| compound | space group | case | functional | calculated band gap [eV] | experimental value |
|---|---|---|---|---|---|
| Mg3Cd2HgSe6 | P3m1 | - | LDA | 0.5 | - |
| beta-ZrSi | - | [010] axis strained by +2.4%, remaining dimensions unchanged | LDA | 0.0 | unstrained ZrSi (B27, Pnma): band gap = 0 eV (metallic, no gap) |
| half-Heusler HfPtGe | F-43m | biaxial ε_∥ = +2.4%, (111) plane | HSE06 | 1.2 | - |
| CdZn3Se3Te | Cm | -1.5% uniaxial deformation along [001] | PBEsol | 0.4 | - |
| HfZrTi2As2 | I4mm | under 2.5 GPa pressure | PBEsol+DMFT | 0.0 | - |
| CaCd3F8 | Pm-3m | - | LDA | 3.6 | - |
| CuGaC4N4 | P-43m | - | DD-r²SCANH | 6.5 | - |
| La2ZnHfO6 | R-3 | - | HSE06 | 6.1 | - |